According to r²SCAN, hafnium diffusion along the CSL heterointerface of Rh(111) and O-terminated low-quartz SiO2(0001) (13:4 coincidence cell, rotation angle 13.9°, SiO2 strained by -1.5% and -1.5%) (remark: this method missed its lab check; an idealized interface; metastable, as the host can rebuild around the defect) has an energy of the Hf–vacancy complex on Rh sites above the most stable Hf configuration there of 0.35 eV and a relative energy of the Hf interstitial or interstitialcy, referenced to the most stable Hf state there of 0.01 eV.